Simulation summary

Cs2TeSe4 (space group Cmcm) by DFT (r2SCAN) → formation energy -0.77 eV per atom
triclinic Rb8As2Te9 (space group P-1) by r2SCAN+rVV10 → formation energy -0.85 eV per atom
tetragonal Li4BaSrTe4 (space group P4/mmm) by HSEsol → formation energy -1.44 eV per atom
orthorhombic Li2Ba2ZnAs4 (space group Ibam) by r2SCAN+rVV10 → formation energy -0.93 eV per atom
trigonal LiCaCo(OH)6 (space group P-31c) by r2SCAN+rVV10 → formation energy -1.56 eV per atom
monoclinic Li5GdAg4 (space group C2/m) by DFT (r2SCAN) → formation energy -0.14 eV per atom
Ruddlesden–Popper KLaTiO4 by DFT (PBE) → formation energy -2.98 eV per atom
monoclinic Lu3Ta2O9(OH) (space group P2_1/c) by r2SCANh → formation energy -3.35 eV per atom